Simulation summary

crystal; system; theory; remark; result
bare Ni(100); etch step ClF3(g) → Cl (on 4 Ni) + 3 F (each on 2 Ni) (ClF3 breaking its Cl-F bond), 0.96 nm² cell; rev-vdW-DF2//r2SCAN+rVV10; not checked against measurements; reaction energy (from the separated reactants to the product) -9.52 eV
decomposition of SiHCl₃* into SiHCl₂* and Cl* over Si-terminated C54 TiSi₂(111) with N(CH₃)₂ preadsorbed at 3.7 × 10¹⁴ cm⁻²; simulation cell of 1.36 nm² in the surface plane; rev-vdW-DF2; "not checked against measurements; the layer rearranges into a higher form than its reference, and a lower one may exist"; reaction energy (each species adsorbed separately) -0.30 eV
GaN(0001) with 3 F per 4 outermost Ga atoms; etch step *GaF2 + *N + HF(g) + H2O(g) → *GaF2-F + *N-H + H2O(g), where F is shared with Ga (HF splitting its H-F bond over GaF2 and N, with H2O as the proton's relay), lateral cell area of 1.05 nm²; ωB97M-V//r2SCAN+rVV10; "not checked against measurements; other bonds change too; the polar slab has an unscreened field"; reaction energy (from the separated reactants to the separated products) -0.83 eV
the reaction CH3C(O)2CHC(O)O* → CH3C(O)2CHCO* + O* on Rh(100); -; r2SCAN+rVV10//rev-vdW-DF2; not checked against measurements; reaction energy (each species adsorbed separately) -0.20 eV
H loss from cyclo[CH₂CH₂CH₂CH₂CH₂CH]* to the surface, giving cyclo[CH₂CH₂CH₂CH₂CHCH]* + H*, on Pt(111); -; r2SCAN+rVV10//rev-vdW-DF2; not checked against measurements; reaction energy (each species adsorbed separately) -0.26 eV
the reaction SiF3CH3* → SiF2CH3* + F* on Mo/Si-terminated tetragonal MoSi2(110); -; r2SCAN+rVV10//rev-vdW-DF2; not checked against measurements; reaction energy (each species adsorbed separately) 0.11 eV
otherwise H-terminated Ge(001)-(2×1); "reaction SnH3* + H* → SnH2* + H2(g) (elimination from an adsorbed fragment; the group's H leaves with the other site's H) at neighbouring atoms of two dimers in one row (Ge-SnH3 and Ge-H), 2.56 nm² slab cell"; rev-vdW-DF2//r2SCAN+rVV10; not checked against measurements; "reaction energy (to the separated products) 0.28 eV; reaction energy (to the adsorbed products, before desorption) 0.22 eV; desorption energy of the gaseous product 0.06 eV"
anatase TiO₂(001) with a terminal hydroxyl coverage of 4.7 OH/nm²; reaction O-H* + Ti(NEt2)4 → O-Ti(NEt2)3* + HNEt2 (first ligand exchange), 1.28 nm² slab cell; rev-vdW-DF2//r2SCAN+rVV10; not checked against measurements; "reaction energy (from the separated reactants to the separated products) -1.35 eV; reaction energy (from the separated reactants to the separated products, at the best site found) -1.74 eV; reaction energy (from the separated reactants to the adsorbed products, before desorption) -1.51 eV; desorption energy of the gaseous product 0.16 eV"
the reaction SiOCH(CH3)2* → CH3CH(CH3)O* + Si* on Si/Ti-terminated Ti5Si3(0001); -; r2SCAN+rVV10//rev-vdW-DF2; "not checked against measurements; run without spin, with rev-vdW-DF2's change with spin added; the program warned about an electronic state"; reaction energy (each species adsorbed separately) -1.43 eV
non-crystalline Na₂Si₂O₅; reaction Na-O + HF → Na-F + H-O of one molecule with one Na-O bond, at one typical 2.23 Å bond of the attacked NaO5 unit, leaving-group O attached to 1 Si and 3 Na, its other bonds at 97°, 97° and 134° to this one; r2SCAN on r2SCAN+rVV10 geometries; "the same calculation in r2SCAN+rVV10 missed its lab check on reaction energies; a learned potential made the glass; other bonds change too; the search is unsure in glasses with a metal; the molecule falls apart with no barrier; the attacked bond doesn't fully break"; reaction energy (from the free gas and the empty glass, negative if favourable) -0.87 eV
SiH₂CH₃–H bond-breaking step SiH₃CH₃* → SiH₂CH₃* + H* on Si-terminated Mo₃Si(110) with 3.7 N(CH₃)₂ nm⁻² preadsorbed; simulation cell of 1.35 nm² in the surface plane; optB88-vdW//rev-vdW-DF2; "not checked against measurements; the layer rearranges into a higher form than its reference, and a lower one may exist; the search may have missed a lower arrangement of the layer"; reaction energy (each species adsorbed separately) 0.14 eV
H-covered Si₀.₅Ge₀.₅(100) surface (2×1, 1 H on each dimer atom); etch step (*Ge)(*Si)(*SiH)GeH + H2O2(g) → (*Ge)(*SiH)GeH(OH) + *Si(OH) (H2O2 breaking the Ge-Si back bond), Ge centre, starting bond lengths Ge–H 1.54 Å, Ge–Si 2.40 Å, Ge–Si 2.46 Å, Ge–Ge 2.44 Å, 2.40 Å bond cleaved, surface area per cell 1.22 nm²; RPBE//r2SCAN+rVV10; "not checked against measurements; one random arrangement of the alloy"; reaction energy (from the separated reactants to the product) -2.75 eV
CH₃OH* → CH₂OH* + H* on Ir(111) precovered with 7.8 Cl/nm²; simulation cell of 1.03 nm² in the surface plane; optB88-vdW//rev-vdW-DF2; "not checked against measurements; the layer rearranges into a higher form than its reference, and a lower one may exist; the search may have missed a lower arrangement of the layer"; reaction energy (each species adsorbed separately) 0.55 eV
the reaction CH2* → CH* + H* on Si-terminated IrSi(011) (axes b < a < c) precovered with 7.6 Si per nm²; 1.57 nm² cell; rev-vdW-DF2; not checked against measurements; reaction energy (each species adsorbed separately) -0.45 eV
CH₂CH* → CH₂C* + H* on D0₂₃-ZrAl₃(110), Al-terminated; -; RPBE//rev-vdW-DF2; not checked against measurements; reaction energy (each species adsorbed separately) 0.33 eV
Co(CO)₂(NO)* fragmentation step giving Co(CO)(NO)* + CO* on a CoSi₂(110) slab with an Co/Si mixed termination; -; RPBE//rev-vdW-DF2; this method puts whole depositions too far uphill; reaction energy (each species adsorbed separately) -0.57 eV
H loss from adsorbed Mo(NH)(PF₃) to give MoN(PF₃)* and H* on β-Mo₂N(001) with Mo/N termination; -; rev-vdW-DF2; "this method puts whole depositions too far uphill; a ligand is bound by another atom than usual"; reaction energy (each species adsorbed separately) 0.18 eV
decomposition of surface-bound SiI₃OCH₃ to surface-bound SiI₂OCH₃ and I on Si-terminated ZrSi₂(021) (c < a < b); -; optB88-vdW//rev-vdW-DF2; not checked against measurements; reaction energy (each species adsorbed separately) -1.95 eV
a-Si₃N₄ slab carrying 4.3 F and 4.3 NH per nm² of surface; "etch step ClF3(g) → ClF2 (on a further N) + F (on the site's own Si), with none of the surface's bonds parted (the first reaction of ClF3 near the Si-N back bond of (*N)SiF3; once the site has reacted with 2 HF), initial Si coordination: F at 1.57, F at 1.58, F at 1.58, N at 1.67 Å, lateral cell area 1.16 nm²"; HSE06-D3(BJ)//r2SCAN+rVV10; "not checked against measurements; its edge-sharing tetrahedra may be unusually reactive; one patch of a glass that a learned potential made; one site of one small amorphous model; the product is barely a minimum; the surface is metastable, as it has a lower form"; reaction energy (from the separated reactants to the product) -0.84 eV
dimerized Si(100)-(2×1) with one terminal Si-F bond per dimer atom; "etch step (*Si)2SnF2 → the surface without it + SnF2(g) (SnF2 leaving; once the site has reacted with 1 F2; Sn in place of the reacting Si atom), periodic slab with a lateral area of 1.18 nm²"; RPBE//r2SCAN+rVV10; r2SCAN+rVV10 missed its lab check on desorption; reaction energy (to the separated products) 0.62 eV
non-crystalline La₂O₃; reaction La-O + NH3 → La-NH2 + H-O of one molecule with one La-O bond, at one 3.6 Å bond picked for a low transition state and for a low product, with the attacked La bonded to 6 O, and the leaving O to 4 La at angles of 75°, 89°, 133° and 148° to the bond; PBE0-D3(BJ) on r2SCAN+rVV10 geometries; "the same calculation in r2SCAN+rVV10 missed its lab check on reaction energies; a learned potential made the glass; other bonds change too; the search is unsure in glasses with a metal; the molecule falls apart with no barrier; the attacked bond doesn't fully break; counted from a lower form of the glass"; reaction energy (from the free gas and the empty glass, negative if favourable) -1.09 eV
reaction Al(acac)Cl* → AlCl* + acac* on Al/Cu-terminated η2-CuAl(001) (axes b < c < a); acac: acetylacetonate; RPBE//rev-vdW-DF2; this method puts whole depositions too far uphill; reaction energy (each species adsorbed separately) 0.81 eV
Hf(NH₃)Br₂(a) → Hf(NH₃)Br(a) + Br(a) on HfN(100)-Hf/N; -; rev-vdW-DF2; this method puts whole depositions too far uphill; reaction energy (each species adsorbed separately) 0.72 eV
NH₃* → NH₂* + H* step on the (101̄5) facet of Ru precovered with 1.2 DMBD per nm²; 1.69 nm² cell, dmbd: 2,3-dimethylbutadiene; RPBE//rev-vdW-DF2; not checked against measurements; reaction energy (each species adsorbed separately) -0.66 eV
chlorine transfer from adsorbed SiClF to the Si-terminated HfSi(210) surface (b < c < a setting) to form adsorbed SiF; -; r2SCAN+rVV10//rev-vdW-DF2; not checked against measurements; reaction energy (each species adsorbed separately) 0.03 eV
H₂O* → OH* + H* on Mo(110) precovered with 8.9 Cl/nm²; simulation cell of 1.12 nm² in the surface plane; optB88-vdW//rev-vdW-DF2; "not checked against measurements; the layer rearranges into a higher form than its reference, and a lower one may exist"; reaction energy (each species adsorbed separately) -0.69 eV
bare wz-ZnO(101̄0) slab; "etch step *Zn + *OH + HBr(g) → *Zn-Br + H2O(g) (HBr turning OH into H2O; once the site has reacted with 1 HBr), periodic slab with a lateral area of 1.34 nm²"; r2SCAN+rVV10; not checked against measurements; reaction energy (from the separated reactants to the separated products) -0.35 eV
RuH₂(PF₃)₄* fragmentation step giving RuH₂(PF₃)₃* + PF₃* on a RuAl(110) slab with an Al/Ru mixed termination; -; rev-vdW-DF2; "this method puts whole depositions too far uphill; a pose with a barely broken bond is lower"; reaction energy (each species adsorbed separately) -2.78 eV
reaction CH* → C* + H* on Si-terminated tetragonal WSi2(112) precovered with 4.8 Cl per nm²; simulation cell of 1.24 nm² in the surface plane; r2SCAN+rVV10//rev-vdW-DF2; not checked against measurements; reaction energy (each species adsorbed separately) 1.26 eV
non-crystalline Al₂SiO₅; reaction Si-O + HCl → Si-Cl + H-O of one molecule with one Si-O bond, one scissile bond (1.57 Å, chosen for a low TS), attacked Si center bound to 4 O, leaving-group O to 1 Si and 1 Al at 134° to the scissile bond; rev-vdW-DF2 on r2SCAN+rVV10 geometries; "the same calculation in r2SCAN+rVV10 missed its lab check on reaction energies; a learned potential made the glass; other bonds change too; the search is unsure in glasses with a metal; the attacked bond doesn't fully break; includes a lasting rearrangement of the glass"; reaction energy (from the free gas and the empty glass, negative if favourable) 0.28 eV
amorphous H₁₂Si₁₀₈ (a-Si:H, 10 at.% H); reaction Si-H + HBr → Si-Br + H2 of one molecule with one Si-H bond, one 1.5 Å bond taken for a low-energy product, attacked Si (1 H and 3 Si neighbours) and leaving H (1 Si neighbours); r2SCAN on r2SCAN+rVV10 geometries; "the same calculation in r2SCAN+rVV10 missed its lab check on reaction energies; a learned potential made the glass; some cells of the glass have a lower form"; reaction energy (from the free gas and the empty glass, with the by-product removed to the gas, negative if favourable) -0.75 eV
GaF₃(011̄2) + 1 GaF₃ unit; ligand transfer F* + SiCl4 → Cl* + SiFCl3, which hands Cl to the added Ga atom (originally bonded to 6 F), lateral cell area of 2.01 nm²; ωB97M-V//r2SCAN+rVV10; "not checked against measurements; the product has a lower form"; reaction energy (from the separated reactants to the separated products) -0.54 eV